DFT results

CoAl3O6 in R3, rhombohedral was studied in Meep, on r²SCAN+U with the gap of HSE06, where its polarization extinction ratio (PER) of the wire grid at 248 nm equals 8.1 dB and its WGP transmittance at 248 nm equals 75 %.
Within Meep, on r²SCAN, Zr8O3N2 in R-3m, rhombohedral is found to have a polarization extinction ratio (PER) of the wire grid at 248 nm of 27.0 dB and a WGP transmittance at 248 nm of 44 %.
CuAl2-type Fe2B (gap: HSE06, wavelength: 248, period: 100, width: 30, height: 150) was studied in an index that was given by hand (remark: with an index that was given by hand), where its polarization extinction ratio (PER) of the wire grid at 248 nm equals 25.6 dB, its WGP transmittance at 248 nm equals 47 %, its n (film, λ = 248 nm) equals 1.69 and its Im(ñ) of the film at 248 nm equals 2.42.
SrPd2Bi2 in P21/m, monoclinic was studied in Meep, on r²SCAN, where its polarization extinction ratio (PER) of the wire grid at 248 nm equals 23.6 dB and its WGP transmittance at 248 nm equals 44 %.
CuRh2O4 in I41/amd, tetragonal was studied in Meep, on r²SCAN, where its polarization extinction ratio (PER) of the wire grid at 248 nm equals 10.8 dB and its WGP transmittance at 248 nm equals 59 %.
Bi2CoFeO6 in R3, rhombohedral was studied in Meep, on r²SCAN with the gap of HSE06, where its polarization extinction ratio (PER) of the wire grid at 248 nm equals 28.9 dB and its WGP transmittance at 248 nm equals 45 %.
Mg2Ni3Sn2 in R3m, rhombohedral was studied in Meep, on r²SCAN+rVV10, where its polarization extinction ratio (PER) of the wire grid at 248 nm equals 29.4 dB and its WGP transmittance at 248 nm equals 45 %.
GaOsO4 in P21/c was studied in Meep, on r²SCAN with the gap of HSE06, where its polarization extinction ratio (PER) of the wire grid at 248 nm equals 24.2 dB and its WGP transmittance at 248 nm equals 47 %.
Heusler Rh2MnSn in Fm-3m, cubic was studied in Meep, on r²SCAN, where its polarization extinction ratio (PER) of the wire grid at 248 nm equals 29.2 dB and its WGP transmittance at 248 nm equals 46 %.
Within Meep, on r²SCAN, MnSn3 in P-1, triclinic is found to have a polarization extinction ratio (PER) of the wire grid at 248 nm of 22.5 dB and a WGP transmittance at 248 nm of 55 %.
Within Meep, on r²SCAN, AlTa3N4 in Pm-3m, cubic is found to have a polarization extinction ratio (PER) of the wire grid at 248 nm of 15.7 dB and a WGP transmittance at 248 nm of 54 %.
Within Meep, on r²SCAN, Sr2PdSi3 in P6/mmm, hexagonal is found to have a polarization extinction ratio (PER) of the wire grid at 248 nm of 21.5 dB and a WGP transmittance at 248 nm of 43 %.
CaVO2 in R-3m was studied in Meep, on r²SCAN with the gap of HSE06, where its polarization extinction ratio (PER) of the wire grid at 248 nm equals 13.8 dB and its WGP transmittance at 248 nm equals 47 %.
Within Meep, on r²SCAN, Sr2Zn2GaSi in Fmmm, orthorhombic is found to have a polarization extinction ratio (PER) of the wire grid at 248 nm of 20.6 dB and a WGP transmittance at 248 nm of 44 %.
Ba3Sc2O7 in I4/mmm, tetragonal was studied in Meep, on r²SCAN, where its polarization extinction ratio (PER) of the wire grid at 248 nm equals 0.9 dB and its WGP transmittance at 248 nm equals 97 %.
Within Meep, on r²SCAN, AlZr4N3 in P63/mmc, hexagonal is found to have a polarization extinction ratio (PER) of the wire grid at 248 nm of 27.3 dB and a WGP transmittance at 248 nm of 46 %.
Within Meep, on r²SCAN, Ca4Hg3Bi in I4/mmm is found to have a polarization extinction ratio (PER) of the wire grid at 248 nm of 16.2 dB and a WGP transmittance at 248 nm of 40 %.
YPtSi in Pnma, orthorhombic was studied in Meep, on r²SCAN, where its polarization extinction ratio (PER) of the wire grid at 248 nm equals 33.7 dB and its WGP transmittance at 248 nm equals 44 %.
Cr2GeO6 in P42/mnm, tetragonal was studied in Meep, on r²SCAN+U, where its polarization extinction ratio (PER) of the wire grid at 248 nm equals 28.6 dB and its WGP transmittance at 248 nm equals 47 %.
Within Meep, on r²SCAN, Ba2AuCd5 in Cmcm is found to have a polarization extinction ratio (PER) of the wire grid at 248 nm of 13.5 dB and a WGP transmittance at 248 nm of 38 %.
LiAg2Ge in Fm-3m was studied in Meep, on r²SCAN, where its polarization extinction ratio (PER) of the wire grid at 248 nm equals 21.4 dB and its WGP transmittance at 248 nm equals 46 %.
Mn2CrSbO6 in P21/c, monoclinic was studied in Meep, on r²SCAN+U with the gap of HSE06, where its polarization extinction ratio (PER) of the wire grid at 248 nm equals 5.5 dB and its WGP transmittance at 248 nm equals 82 %.
Y3Rh2Si3 in Cmcm, orthorhombic was studied in Meep, on r²SCAN, where its polarization extinction ratio (PER) of the wire grid at 248 nm equals 29.2 dB and its WGP transmittance at 248 nm equals 44 %.
Ba3Al2Sn2 in Immm, orthorhombic was studied in Meep, on r²SCAN+rVV10, where its polarization extinction ratio (PER) of the wire grid at 248 nm equals 19.1 dB and its WGP transmittance at 248 nm equals 43 %.
Within Meep, on r²SCAN+rVV10, TmAsSe in P4/nmm is found to have a polarization extinction ratio (PER) of the wire grid at 248 nm of 40.8 dB and a WGP transmittance at 248 nm of 42 %.
Sc6ZnTe2 in P-62m, hexagonal (gap: HSE06, wavelength: 248, period: 100, width: 30, height: 150) was studied in Meep, on r²SCAN, where its polarization extinction ratio (PER) of the wire grid at 248 nm equals 31.9 dB and its WGP transmittance at 248 nm equals 44 %.
Within Meep, on r²SCAN, TaMn3Pd12 in P4/mmm, tetragonal is found to have a polarization extinction ratio (PER) of the wire grid at 248 nm of 21.1 dB and a WGP transmittance at 248 nm of 47 %.